[harmonic transition-state theory on optB88-vdW//rev-vdW-DF2] the reaction Rh(acac)2* + O* → Rh(acac)* + CH3C(O)2CHC(CH3)O* on Rh(111), acac: acetylacetonate (remark: the same calculation in rev-vdW-DF2 missed its lab check on barriers; close to its periodic image, so may depend on the cell's size; DFT didn't follow the whole path): base-10 logarithm of the per-site forward rate constant in s⁻¹ at 200 °C and unit coverages = -8.4, base-10 logarithm of the per-site forward rate constant in s⁻¹ at 300 °C and unit coverages = -4.3, base-10 logarithm of the per-site forward rate constant in s⁻¹ at 400 °C and unit coverages = -1.5, base-10 logarithm of the per-site reverse rate constant in s⁻¹ at 300 °C and unit coverages = 8.0
[harmonic transition-state theory on r2SCAN+rVV10//rev-vdW-DF2] CH₂NH₂* dissociation to CH₂NH* and H* on Mo/Si-terminated t-MoSi₂(110) (remark: the same calculation in rev-vdW-DF2 missed its lab check on barriers): log₁₀ of the forward rate constant k_f (s⁻¹) at 200 °C = 3.6, log₁₀ of the forward rate constant k_f (s⁻¹) at 300 °C = 5.1, log₁₀ of the forward rate constant k_f (s⁻¹) at 400 °C = 6.2, base-10 logarithm of the per-site reverse rate constant in s⁻¹ at 300 °C and unit coverages = -0.8
[harmonic transition-state theory on optB88-vdW//rev-vdW-DF2] CH₃N* → CH₂N* + H* on Hf/N-terminated HfN(100) (remark: the same calculation in rev-vdW-DF2 missed its lab check on barriers; the program warned about an electronic state): log₁₀ of the forward rate constant k_f (s⁻¹) at 200 °C = 8.4, log₁₀ of the forward rate constant k_f (s⁻¹) at 300 °C = 9.1, log₁₀ of the forward rate constant k_f (s⁻¹) at 400 °C = 9.5, base-10 logarithm of the per-site reverse rate constant in s⁻¹ at 300 °C and unit coverages = 7.7
[harmonic transition-state theory on optB88-vdW//rev-vdW-DF2] H atom transfer from adsorbed N(CH₃)₂ to the Al-terminated Al₃Ta(110) surface, leaving CH₃NCH₂* (remark: the same calculation in rev-vdW-DF2 missed its lab check on barriers): log₁₀ of the forward rate constant k_f (s⁻¹) at 200 °C = 0.3, log₁₀ of the forward rate constant k_f (s⁻¹) at 300 °C = 2.6, log₁₀ of the forward rate constant k_f (s⁻¹) at 400 °C = 4.2, base-10 logarithm of the per-site reverse rate constant in s⁻¹ at 300 °C and unit coverages = 10.2
[harmonic transition-state theory on rev-vdW-DF2] reaction Ni(CH2CCH2)(Cp)* → Ni(Cp)* + CH2CCH2* on Ni-terminated δ-Ni2Si(100) (axes b < a < c) (remark: this method missed its lab check on barriers): log₁₀ of the forward rate constant k_f (s⁻¹) at 200 °C = 9.4, log₁₀ of the forward rate constant k_f (s⁻¹) at 300 °C = 10.0, log₁₀ of the forward rate constant k_f (s⁻¹) at 400 °C = 10.4, base-10 logarithm of the per-site reverse rate constant in s⁻¹ at 300 °C and unit coverages = 9.0
[harmonic transition-state theory on optB88-vdW//rev-vdW-DF2] HF* + * → F* + H* on Ir(211), with * a surface site (remark: the same calculation in rev-vdW-DF2 missed its lab check on barriers): log₁₀ of the forward rate constant k_f (s⁻¹) at 200 °C = 9.8, log₁₀ of the forward rate constant k_f (s⁻¹) at 300 °C = 10.1, log₁₀ of the forward rate constant k_f (s⁻¹) at 400 °C = 10.4, base-10 logarithm of the per-site reverse rate constant in s⁻¹ at 300 °C and unit coverages = 3.5, log10 of the fraction of gas-phase collisions with the surface that lead to reaction at 300 °C = -1.5
[harmonic transition-state theory on r2SCAN+rVV10//rev-vdW-DF2] breakup of surface-bound I2 into 2 adsorbed I on TaSi₂(101̄2) terminated by Si (remark: the same calculation in rev-vdW-DF2 missed its lab check on barriers; the saddle is mainly another motion than the bond's breaking): log₁₀ of the forward rate constant k_f (s⁻¹) at 200 °C = 11.5, log₁₀ of the forward rate constant k_f (s⁻¹) at 300 °C = 11.6, log₁₀ of the forward rate constant k_f (s⁻¹) at 400 °C = 11.7, log10 of the fraction of gas-phase collisions with the surface that lead to reaction at 300 °C = 0.0
[harmonic transition-state theory on RPBE//rev-vdW-DF2] CH₃C(CH₂)OH(a) → CH₃C(CH)OH(a) + H(a) on the Cu(111) facet (remark: the reactant is unbound in this method, so this means little): log₁₀ of the forward rate constant k_f (s⁻¹) at 200 °C = 0.3, log₁₀ of the forward rate constant k_f (s⁻¹) at 300 °C = 2.4, log₁₀ of the forward rate constant k_f (s⁻¹) at 400 °C = 4.0
[harmonic transition-state theory on r2SCAN+rVV10//rev-vdW-DF2] cyclo[C(CH₂CH₃)(SiCl)CHCHCHCH]* decomposition to adsorbed ethylcyclopentadienyl and SiCl* over Si-terminated CoSi₂(111) (remark: the same calculation in rev-vdW-DF2 missed its lab check on barriers): log₁₀ of the forward rate constant k_f (s⁻¹) at 200 °C = 3.0, log₁₀ of the forward rate constant k_f (s⁻¹) at 300 °C = 5.1, log₁₀ of the forward rate constant k_f (s⁻¹) at 400 °C = 6.5, base-10 logarithm of the per-site reverse rate constant in s⁻¹ at 300 °C and unit coverages = -0.3
[harmonic transition-state theory on optB88-vdW//rev-vdW-DF2] elementary step CpH* → (Cp)* + H* over Mo(321) (remark: the same calculation in rev-vdW-DF2 missed its lab check on barriers): log₁₀ of the forward rate constant k_f (s⁻¹) at 200 °C = 9.9, log₁₀ of the forward rate constant k_f (s⁻¹) at 300 °C = 10.5, log₁₀ of the forward rate constant k_f (s⁻¹) at 400 °C = 10.9, base-10 logarithm of the per-site reverse rate constant in s⁻¹ at 300 °C and unit coverages = -0.1, log10 of the fraction of gas-phase collisions with the surface that lead to reaction at 300 °C = 0.0
[harmonic transition-state theory on r2SCAN+rVV10//rev-vdW-DF2] dissociation of adsorbed CH₃CCH₃ into CH₃CCH₂* and H* on Si-terminated C54 TiSi₂(111) (remark: the same calculation in rev-vdW-DF2 missed its lab check on barriers): log₁₀ of the forward rate constant k_f (s⁻¹) at 200 °C = 9.4, log₁₀ of the forward rate constant k_f (s⁻¹) at 300 °C = 10.0, log₁₀ of the forward rate constant k_f (s⁻¹) at 400 °C = 10.4, base-10 logarithm of the per-site reverse rate constant in s⁻¹ at 300 °C and unit coverages = 7.0
[harmonic transition-state theory on RPBE//rev-vdW-DF2] the reaction AlF2* → AlF* + F* on Al/Co-terminated CoAl(110): log₁₀ of the forward rate constant k_f (s⁻¹) at 200 °C = 5.6, log₁₀ of the forward rate constant k_f (s⁻¹) at 300 °C = 6.8, log₁₀ of the forward rate constant k_f (s⁻¹) at 400 °C = 7.7, base-10 logarithm of the per-site reverse rate constant in s⁻¹ at 300 °C and unit coverages = 11.9
[harmonic transition-state theory on r2SCAN+rVV10//rev-vdW-DF2] reaction Ti(N(CH3)2)* → Ti* + N(CH3)2* on Al-terminated γ-TiAl(110) (remark: the same calculation in rev-vdW-DF2 missed its lab check on barriers; the energy of spin polarization is rev-vdW-DF2's; the slab's lower magnetic state isn't used): log₁₀ of the forward rate constant k_f (s⁻¹) at 200 °C = 0.7, log₁₀ of the forward rate constant k_f (s⁻¹) at 300 °C = 2.8, log₁₀ of the forward rate constant k_f (s⁻¹) at 400 °C = 4.3, base-10 logarithm of the per-site reverse rate constant in s⁻¹ at 300 °C and unit coverages = 9.5
[harmonic transition-state theory on optB88-vdW//rev-vdW-DF2] reaction MoF₆* + Si* → MoF₅* + SiF* on Si-terminated Mo₅Si₃(110) (remark: the same calculation in rev-vdW-DF2 missed its lab check on barriers; the saddle is only one stage's, and another may be higher; DFT didn't follow the whole path): base-10 logarithm of the per-site forward rate constant in s⁻¹ at 200 °C and unit coverages = 9.0, base-10 logarithm of the per-site forward rate constant in s⁻¹ at 300 °C and unit coverages = 9.7, base-10 logarithm of the per-site forward rate constant in s⁻¹ at 400 °C and unit coverages = 10.3, base-10 logarithm of the per-site reverse rate constant in s⁻¹ at 300 °C and unit coverages = -5.4
[harmonic transition-state theory on optB88-vdW//rev-vdW-DF2] CH₂CHCC(a) → CHCHCC(a) + H(a) on the Ru(101̄5) facet (remark: the same calculation in rev-vdW-DF2 missed its lab check on barriers): log₁₀ of the forward rate constant k_f (s⁻¹) at 200 °C = 7.0, log₁₀ of the forward rate constant k_f (s⁻¹) at 300 °C = 8.1, log₁₀ of the forward rate constant k_f (s⁻¹) at 400 °C = 8.8, base-10 logarithm of the per-site reverse rate constant in s⁻¹ at 300 °C and unit coverages = 7.6
[harmonic transition-state theory on RPBE//rev-vdW-DF2] dissociation of adsorbed IrF₆ into adsorbed IrF₅ and an adsorbed F atom on Si-terminated IrSi(011) (axes b < a < c) (remark: it probably has a faster way to split; the saddle is mainly another motion than the bond's breaking): log₁₀ of the forward rate constant k_f (s⁻¹) at 200 °C = 9.3, log₁₀ of the forward rate constant k_f (s⁻¹) at 300 °C = 9.8, log₁₀ of the forward rate constant k_f (s⁻¹) at 400 °C = 10.2, base-10 logarithm of the per-site reverse rate constant in s⁻¹ at 300 °C and unit coverages = -9.9, log10 of the fraction of gas-phase collisions with the surface that lead to reaction at 300 °C = 0.0